DFT results

compound & space group & case & theory & vacuum work function [eV] \\
\hline
AuAg$_{5}$Zn$_{6}$(010) slab & Cmmm & thickness t = 19.7 Å & GGA-PBEsol & 4.7 \\
Ta$_{7}$Mo & - & slab model of the (100) surface, slab thickness ca. 9 Å, Miller indices {110} in the underlying cubic lattice, Cr substitution at the outermost Mo positions & r²SCAN & 4.8 \\